Computed values

* caesium diuranate (Cs2U2O7) (C2/m, no. 12), (001) surface, Cs-terminated, with O beneath, from the bulk band edges: DFT-r2SCAN conduction band minimum below the vacuum level 2.18 eV